First-principles data

At the DFT (PBE) level, K2TaVO6 (P4mm) (remark: doubtful) shows a DOS near EF (about ±0.2 eV) of 0.037 states/eV per atom.
Experiment gives ZrO2 (tetragonal, P42/nmc) a smallest direct gap of 5.87 eV (film, nanostructure, 5 nm layers in Al2O3 nanolaminate, Al2O3 absorption subtracted, optical transmission and reflection). According to PBE0, ZrO2 (P42/nmc) (+1% uniaxial strain along [110]) has a calculated lowest direct bandgap of 6.501 eV.
At the PW91 level, a freestanding sheet of WS2 (tungsten(IV) sulfide) (uniaxial strain εyy = +2%, y in-plane and ⊥ shortest lattice vector) shows an ionization potential (IP) of 5.74 eV.
At the DFT (PBE) level, orthorhombic HfWO5 (Pmn2_1) shows a calculated band-gap energy of 0.83 eV.
According to DFT (PBE), trigonal ZrSi3O8 (P3m1) (remark: doubtful: it includes the strain energy of another functional's geometry) has an E_f of -2.86 eV per atom.
At the LAK level, hexagonal Sc5NiSb3 (P6_3/mcm) shows a DOS near EF (about ±0.4 eV) of 0.844 states/eV per atom.
According to DFT (PBEsol), rhombohedral MgCoO2 (R-3m) has a total magnetic moment per atom of 0.75 μ_B/atom.
According to DFT (PBEsol), tetragonal KMgSb (P4/nmm) (in the KMgBi lattice) has a VRH shear modulus G of 13.69 GPa, a Young's modulus (Voigt–Reuss–Hill average) of 32.71 GPa, an elastic modulus C11 of 47.97 GPa, an elastic modulus C12 of 3.63 GPa and an elastic modulus C13 of 9.26 GPa.
According to PET-MAD-S 1.6 (machine-learned potential), In2AlNAs2 (P3m1) has a mean atomic volume of 21.8 Å³ per atom.
According to DFT-LDA, orthorhombic FeNi2Sn3 (Cmmm) has a DOS near EF (about ±0.2 eV) of 0.613 states/eV per atom.
At the DFT (PBEsol) level, tetragonal Pb2NbSnO6 (P4mm) shows a volumetric mass density of 8.275 g/cm^3, a mean nearest-neighbour distance of 2.097 angstrom, a lattice parameter a of 4.029 angstrom, a lattice constant c of 8.925 angstrom and an avg. NN distance at the Nb site (6 neighbors) of 2.031 angstrom.
According to DFT (PBEsol), NbAg5Sn2 (Pmm2) has a DOS near EF (about ±0.2 eV) of 0.528 states/eV per atom.
At the revTPSS level, Nb2ZrTiO8 (Pmm2) shows a total magnetic moment per atom of 0.17 μ_B/atom.
According to DFT (PBE), cubic Ge2SnZrO6 (Fm-3m) has a calculated lowest direct bandgap of 1.588 eV.
At the HSE06@PBE level, trigonal HfSnSe4 (P-3m1) (biaxially strained by +1.6% in the (0001) plane) shows a calculated band-gap energy of 0.93 eV.
At the optB88-vdW level, cubic Nb (columbium) (Fm-3m) shows a DOS near EF (about ±0.2 eV) of 1.549 states/eV per atom, a ⟨vF⟩ of 4.999 10⁵ m/s and a ΔE vs. BCC of 327.2 meV atom⁻¹.
Experimentally, Ag (Fm-3m) has a Poisson's ratio of 0.367 (isotropic), a longitudinal speed of sound of 3.65 km/s (isotropic) and a transverse speed of sound of 1610 m/s, or 1.61 km/s (298 K). Experimentally, Ag (fcc, Fm-3m) has a shear modulus of 28 GPa and a Young's modulus of 76 GPa. According to EAM (force field), hcp Ag (P63/mmc) (started as hcp) has a VRH shear modulus G of 30.08 GPa, a Young's modulus (Voigt–Reuss–Hill average) of 82.36 GPa, an energy relative to the face-centred cubic (fcc) structure of 0.93 meV atom⁻¹, a VRH Poisson's ratio of 0.369, a polycrystalline longitudinal elastic wave velocity vl of 3.733 km/s and an aggregate shear-wave velocity VS of 1.700 km/s.
At the HSE06@PBE level, rhombohedral Li7TaO6 (R3) shows a calculated band-gap energy of 6.38 eV.
According to DFT (PBE), cubic NaLiSiH6 (F-43m) has an average electronic part of the relative permittivity of 3.359, a static refractive index n(0) averaged over directions of 1.833 and a Δn (ne − no) of 0.000.
At the PET-OMat-S (machine-learned potential) level, cubic NbRu2 (Fd-3m) shows an E_f of -0.01 eV per atom.
According to DFT (PBEsol), tetragonal PbFeO2 (P4/mmm) has a total magnetic moment per atom of 0.78 μ_B/atom.
At the DFT (PBEsol) level, cubic ZnMn2Se4 (Fd-3m) shows a total magnetic moment per atom of 1.12 μ_B/atom.
At the SevenNet-0 (machine-learned potential) level, Mg10AlBi (C2) shows a VRH shear modulus G of 7.84 GPa and a Young's modulus (Voigt–Reuss–Hill average) of 22.04 GPa.
At the r2SCAN meta-GGA level, hexagonal BaCuP (P6_3/mmc) (remark: doubtful: it includes the strain energy of another functional's geometry) shows an E_f of -0.88 eV per atom.
At the DFT (PBEsol) level, CuPt-ordered GaAlAs2 (under 2 GPa pressure) shows a lowest optical-branch frequency at the BZ center (negative for an imaginary mode) of 59.93 cm⁻¹.
According to DFT (PBEsol), tetragonal Pb2SSe (P4/mmm) has a mean atomic volume of 27.0 Å³ per atom.
According to DFT (PBE), a freestanding sheet of InGaSeTe (remark: doubtful) has an electron affinity (EA) of 3.90 eV.
According to PET-OMat-S+D3(BJ) (machine-learned potential), BiSb3Se6 (R3m) (-4.5% biaxial strain in the (0001) plane, other dimensions held) has a strain-induced change in total energy of 37.53 meV atom⁻¹ and a ⟨σ∥⟩ (tension positive) of -5.403 GPa.
At the DFT-LDA level, monoclinic Ti4GeSi7 (C2) (uniaxial strain ∥ [010]: -1.2%) shows a DOS near EF (about ±0.4 eV) of 0.347 states/eV per atom.
According to PBE+D3(BJ), α-cristobalite silicon(IV) oxide (remark: doubtful: it includes the strain energy of another functional's geometry) has a ΔE relative to C2/c of 6.71 meV atom⁻¹.
At the DFT (PBEsol) level, monoclinic Pb2MnS3 (C2/m) shows a total magnetic moment per atom of 0.00 μ_B/atom.
At the DFT (PBEsol) level, orthorhombic Cd3F2Br2Cl2 (Fmmm) (uniaxial strain ∥ [010]: -1%) shows a distance from fluorine to the furthest atom in its first coordination sphere of 2.118 angstrom and a mean ε_trans of 0.257 %.